r2SCAN+rVV10 predicts that Ce1 Fr1 Te3 Zn1 (Cmcm, No. 63) has a sizes of spin moments (with spin-orbit coupling, Ce) of 1.04 μB.
r2SCAN+U gives Cu2 Mg1 O8 V2 (C2/m, No. 12) a mean Bader basin volume (Cu) of 9.5 Å³, a mean Bader basin volume (Mg) of 4.7 Å³, a mean Bader basin volume (V) of 7.4 Å³ and a mean Bader basin volume (O) of 13.4 Å³.
r2SCAN meta-GGA predicts that Ag2 Ca3 O14 Si4 (C2/c, No. 15) has a mean electron effective mass of 11.00 electron masses.
r2SCAN+rVV10 shifted to the HSE06 gap predicts that Al2 As3 Rb3 (P2_1/m, No. 11) has a refractive index at long wavelengths of 2.57, an electronic permittivity of 6.63, a refractive index at 589 nm of 2.96, a birefringence at long wavelengths of 0.168, a birefringence at 589 nm of 0.289 and an onset of direct absorption at 1 per μm of 2.23 eV.